Computed values

Calculations on MgSnS₂ (P4mm, tetragonal) with rev-vdW-DF2 (remark: doubtful: the cell is unstable against strain in DFT) yield an elastic constant C11 of 11.49 GPa, an elastic constant C12 of 142.9 GPa, an elastic constant C13 of 4.74 GPa, an elastic constant C33 of 23.87 GPa and an elastic constant C44 of 0.96 GPa.

Calculations on orthorhombic GeS2 (Fdd2) with DFT (r2SCAN) (remark: doubtful: it includes the strain energy of another functional's geometry) yield a formation energy of -0.42 eV per atom. When GeS2 (phase not stated) is measured, the formation enthalpy is -125.4 kJ/mol (298 K).

Calculations on La₂FeAlO₆ (P4/mmm, tetragonal) (external pressure of 5 GPa) with DFT-PBE yield a volume of 11.0 Å³ per atom.

Calculations on ordered In₀.₂₅Ga₀.₇₅Te₀.₅Se₀.₅ (P3m1, trigonal) (+2% strain applied along the [0001] axis) with PBE+D3(BJ) yield a computed band gap of 0.18 eV.

Calculations on MnNiSe₂ (R3̄m, rhombohedral) with DFT-PBEsol (remark: doubtful) yield a formation energy of -0.19 eV per atom.

Calculations on TlBiTeSe (C2/m, monoclinic) with hybrid DFT (HSE06) yield a computed smallest direct gap of 0.701 eV.

With DFT-PBE, we obtain for BaNb₂Bi₂O₁₁ (R3̄m, rhombohedral) (remark: doubtful) a hole mass (harmonic mean over directions) of 4.746 m_e.

With DFT (r2SCAN), we obtain for La₂YCu₃O₆ (C2/m, monoclinic) (remark: doubtful: it includes the strain energy of another functional's geometry) a formation energy of -2.57 eV per atom.

Calculations on CaS₃ (calcium trisulfide) (Pmm2, orthorhombic) with DFT-PBEsol (remark: doubtful: the k-mesh, or the interpolation on it, may be too coarse) yield a volume of 20.9 Å³ per atom.

With revPBE, we obtain for HgCuC2O6 (R-3) a computed band gap of 0.00 eV.

Calculations on ordered Si₀.₁₂₅Ge₀.₈₇₅ (P3m1, trigonal) with DFT-PBE yield a formation energy of 0.02 eV per atom.

Calculations on RuCo₃GeSi₃ (R3, rhombohedral) with PET-OMat-S (machine-learned potential) yield a formation energy of -0.49 eV per atom.

Calculations on MnCl₂ (manganese(II) chloride) (Fm3̄m, cubic) with PBE+D2 (remark: not the ground state) yield a formation energy of -0.83 eV per atom. In experiments on MnCl2 (hexagonal, R-3m), the formation enthalpy is -481.3 kJ/mol.

With DFT-PBE, we obtain for Nb₃Mn₈Al (P3m1, trigonal) (biaxially strained by -1% in the (0001) plane) a density of states within about 0.4 eV of the Fermi level of 1.235 states/eV per atom, a spin polarisation near the Fermi level of 0.87 %, a largest spin moment on one atom of 0.877 μB, an energy relative to the unstrained cell of 3.267 meV/atom and a mean in-plane stress, positive in tension of -3.798 GPa.

With DFT-PBE, we obtain for Ta3V3Mn4Ge6 (P-62m) a largest spin moment on one atom of 2.030 μB.

Calculations on Ti3InN (Pm-3m) with vdW-DF-cx yield a volume of 14.5 Å³ per atom.